Zr4SSe7 in Pm by PBE+D3(BJ) → E_f -1.38 eV atom⁻¹
Al4P3Sb in Amm2 by r2SCAN meta-GGA → E_f -0.55 eV atom⁻¹
SbO2 in P42/mnm by PBE+D3 (remark: doubtful: it includes the strain energy of another functional's geometry) → E_f -1.17 eV atom⁻¹ [experimental value: Sb2O4 (phase not stated): formation enthalpy -895.81 kJ/mol (298 K)]
niobium tungsten oxide (NbWO₄) in Cmmm, no. 65 by AM05 → E_f -2.23 eV atom⁻¹
ordered In₀.₅Ga₀.₅Se in P4/ncc, no. 130 by rev-vdW-DF2 → E_f -0.51 eV atom⁻¹
titanium tungsten nitride (TiWN₂) in Pmm2, no. 25 by r2SCAN meta-GGA → E_f -1.20 eV atom⁻¹
potassium thallium tin fluoride (KTlSnF₆) in P3m1, no. 156 by MS2 (remark: doubtful: it includes the strain energy of another functional's geometry) → E_f -2.41 eV atom⁻¹
lutetium tantalum niobium oxide (Lu₂TaNbO₈) in P2, no. 3 by DFT (PBEsol) → E_f -3.28 eV atom⁻¹
NbMo₂CN₂ in P3m1, no. 156 by r2SCAN meta-GGA → E_f -0.60 eV atom⁻¹
W₃MoSe₅Te₃ in Pm, no. 6 by PBE+D3(BJ) → E_f -0.38 eV atom⁻¹
L12 Ni₃Ge by PET-OMat-S (machine-learned potential) → E_f -0.28 eV atom⁻¹ [experimental value: formation enthalpy -117 kJ/mol]
Cu₂SnSiO₄ in P3̄m1, no. 164 by SevenNet-l3i5 (machine-learned potential) → E_f -0.96 eV atom⁻¹
indium sodium oxide (InNaO) in P4̄2m, no. 111 by SevenNet-l3i5 (machine-learned potential) → E_f -0.77 eV atom⁻¹
tantalum pentoxide in Pbam, no. 55 by SevenNet-0 (machine-learned potential) → E_f -2.82 eV atom⁻¹ [experimental value: Ta2O5 (β): formation enthalpy -489 kcal/mol (powder, 298.15 K, combustion bomb calorimetry)]
fluorite-type SiO2 in Fm-3m by vdW-DF → E_f -1.52 eV atom⁻¹ [experimental value: SiO2 (crII): formation enthalpy -910.7 kJ/mol (298.15 K, crystalline, low-temperature phase)]
ordered SnS₀.₅Se₁.₅ in C2, no. 5 by LAK (remark: doubtful: it includes the strain energy of another functional's geometry) → E_f -0.38 eV atom⁻¹